First-principles data

Within DFT-r2SCAN, Hf1 Mn1 W1 in Imma, no. 74 is found to have a volume per atom of 16.5 Å^3/atom.